We ran r2SCAN ΔSCF on r2SCAN+rVV10 geometries on a Mo atom (bonded to 6 F, and to Ir of the surface) of intact adsorbed MoF6 on bare Ir(111) (coverage 0.98 per nm²) (remark: not checked against measurements; partly dissociated, with a bond stretched by over 18%; less sure for a transition metal in a compound) and found that its core-level Mo 3d5/2 binding-energy shift (relative to Mo bonded to 6 F in gaseous MoF6, after adding the adsorbate-free surface's work function) is -7.23 eV, its initial-state part of the Mo 3d5/2 shift (relative to Mo bonded to 6 F in gaseous MoF6, after adding the adsorbate-free surface's work function) is -2.81 eV and its final-state (screening) part of the Mo 3d5/2 shift (relative to Mo bonded to 6 F in gaseous MoF6, after adding the adsorbate-free surface's work function) is -4.42 eV. We ran RPBE ΔSCF on r2SCAN+rVV10 geometries on a surface Mo atom (bonded to 3 N; 0.3 Å below the surface's top heavy atom; one of 8 alike) of bare (001) β-Mo₂N (remark: its lab check passed, but had no case like this) and found that its core-level Mo 3d5/2 binding-energy shift (relative to the substrate's own line) is -0.12 eV.